Calculated properties

| formula | space group | theory | remark | result |
|---|---|---|---|---|
| B2 MgAg | Pm-3m | PBEsol | not checked against measurements | square of the Drude plasma energy, (ħω_p)² 72.5 eV² |
| CaCu5-type SrCu$_{5}$ | - | RPBE | not checked against measurements | (ħω_p,a)² 22.0 eV²; (ħω_p,c)² 53.6 eV² |